{"compound": "Rh6Hf2C", "space_group": "Fm-3m, #225", "method": "r2SCAN meta-GGA", "energy of formation [eV/atom]": -0.8}
{"compound": "VB3", "space_group": "C2/m", "method": "BLYP", "remark": "doubtful: it includes the strain energy of another functional's geometry", "energy of formation [eV/atom]": -0.4}
{"compound": "filled skutterudite Fe4YP12", "method": "MACE-MPA-0 (machine-learned potential)", "energy of formation [eV/atom]": -0.6}
{"compound": "Co4Pt3Pd2Ni", "space_group": "P4/mmm", "method": "r2SCAN meta-GGA", "energy of formation [eV/atom]": -0.1}
{"compound": "Ru2CoNb3Si3", "space_group": "Amm2, #38", "method": "r2SCAN meta-GGA", "energy of formation [eV/atom]": -0.7}
{"compound": "PbInZn4Si2As8", "space_group": "Amm2, #38", "method": "PET-OMat-S (machine-learned potential)", "energy of formation [eV/atom]": -0.1}
{"compound": "AuAgO2", "space_group": "P21/m, #11", "method": "DFT-LDA", "remark": "doubtful: it includes the strain energy of another functional's geometry", "energy of formation [eV/atom]": -0.2}
{"compound": "Al3ZnNb2", "space_group": "P63/mmc, #194", "method": "HSE06 hybrid DFT", "remark": "doubtful: it includes the strain energy of another functional's geometry", "energy of formation [eV/atom]": -0.4}
{"compound": "ordered ZnS0.2Te0.8", "space_group": "Imm2, #44", "method": "MACE-MPA-0 (machine-learned potential)", "energy of formation [eV/atom]": -0.5}
{"compound": "CdS", "space_group": "R3m, #160", "method": "DFT-LDA", "remark": "doubtful: it includes the strain energy of another functional's geometry", "energy of formation [eV/atom]": -0.7, "observed": "CdS (α, wurtzite, P63mc): formation enthalpy -34.5 kcal/mol (298 K)"}
{"compound": "Al2Ru8TaZr5", "space_group": "P2/m, #10", "method": "PET-OMat-S (machine-learned potential)", "energy of formation [eV/atom]": -0.7}
{"compound": "Ti4Hf3N7", "space_group": "R3m, #160", "method": "HSE06 hybrid DFT", "energy of formation [eV/atom]": -1.8}